Formula & System & Method & Remark & Result \\
\hline
I atom transfer from adsorbed AlI2 to the Al-terminated Al3Ta(110) surface, leaving AlI* & - & harmonic transition-state theory on optB88-vdW//rev-vdW-DF2 & the same calculation in rev-vdW-DF2 missed its lab check on barriers; the surface itself rearranges & log₁₀(k_−1/s⁻¹), reverse step, per site with θ = 1 for each reacting adsorbate, T = 300 °C 12.6 \\
ZrO2:(Al,Ta) in the polar Pca2₁ phase, on 3.12% and 3.12% of cation sites respectively & stress-free, one quasi-random Zr30AlTaO64 cell, uniform polarization reversal with oxygen crossing the cation planes, through Pbcm & r2SCAN+rVV10 & not checked against measurements & polarization reversal barrier 127.6 meV per formula unit; total energy change on polarization reversal with the dopant configuration frozen -2.0 meV per formula unit; spontaneous polarization Ps (half the switched charge along c) 70.1 μC cm⁻² \\
OH-terminated amorphous Al2O3 (7.2 OH nm⁻²) & reaction [C4H10O3P]* + Mo(CO)6 → [C4H10O3P]Mo(CO)5* + CO at a full inhibitor layer of butylphosphonic acid (bound by BuPO3H2 + OH* → PC4H10O3* + H2O; 5.4 per nm²), less one molecule per cell,, 1.11 nm² cell, gas at 10 Pa & transition-state theory on r2SCAN+rVV10 & not checked against measurements; no saddle was found; one patch of a glass that a learned potential made; the products lie above the transition state; the reference layer relaxed to a lower form; the slab has a lower form; with estimated vibrations & lg(r_net / s⁻¹) per site, competing pathways excluded, T = 150 °C -15.2; lg(r_net / s⁻¹) per site, competing pathways excluded, T = 250 °C -12.3; lg(r_net / s⁻¹) per site, competing pathways excluded, T = 350 °C -10.3 \\
unsupported 5-cation-layer (111) slab cleaved from ferroelectric o-ZrO2 (Pca21) & polar axis c, 1×2 cell, with 1 × (OH⁻ added on the positive face and H⁺ added on the negative face) per 92 Å² cell & r2SCAN+rVV10 & not checked against measurements & ⟨M–O⟩ bond length of 2-coordinated O at the positive polar (P⁺) termination 2.02 Å; mean QTAIM charge of O with 2 nearest-neighbour cations at the polarisation's positive face -1.28 e; ⟨M–O⟩ bond length of 3-coordinated O at the positive polar (P⁺) termination 2.19 Å; mean QTAIM charge of O with 3 nearest-neighbour cations at the polarisation's positive face -1.34 e; ⟨M–O⟩ bond length of 4-coordinated O at the positive polar (P⁺) termination 2.20 Å; mean QTAIM charge of O with 4 nearest-neighbour cations at the polarisation's positive face -1.35 e \\